Crystal, Symmetry, Case, Functional, Result
orthorhombic Co6HfZrTiSi6, "Fmm2, No. 42", -, DFT (PBEsol), theoretical VBM–CBM gap 0.00 eV
tetragonal Ni4Cd3Al, "I4/mmm, No. 139", on the lattice of Pd4Cd3Al, DFT-LDA, D(E) averaged from about 0.2 eV below to about 0.2 eV above E_F 0.571 states/eV per atom
monoclinic Pt2NiAgCo8, "P2/m, No. 10", -1% uniaxial strain along [010], PBEsol+DMFT, maximum dynamically screened moment of a d shell in the paramagnetic state 1.189 μB; largest instantaneous d-shell moment m_inst 1.740 μB; quasiparticle mass renormalisation 2.813
CuAl3As2Te2, P-4m2, -, DFT (r2SCAN), K_0 66 GPa